Computed values

F at the Σ3 (111)[1-10] symmetric tilt grain boundary (coherent twin) in fcc Cu, 1.51 solute atoms per nm² by RPBE (remark: the same calculation in r2SCAN missed its lab check; the solute's site lies off the boundary plane) => energy change on moving the solute from its most stable bulk Cu site to the most stable segregation site (negative if bound) 0.00 eV